Simulation summary

GGA-PBEsol run on (010)-oriented monoclinic ordered AlAs0.75Sb0.25 surface (Cm), d_slab = 8.2 Å finished: surface formation energy = 0.71 J/m2
rev-vdW-DF2 run on PdNiGe2 (P21/m), (010) surface, 3.5 Å film (remark: doubtful: it includes the strain energy of another functional's geometry) finished: surface formation energy = 1.22 J/m2
MACE-MPA-0 (machine-learned potential) run on LiTiO2 (I41/amd), (100) surface, 4.1 Å film finished: surface formation energy = 0.62 J/m2
CHGNet 0.3.0+D3(BJ) (machine-learned potential) run on (11-20)-oriented trigonal ordered Ga0.75Al0.25As surface (P3m1), d_slab = 8.1 Å finished: surface formation energy = 0.51 J/m2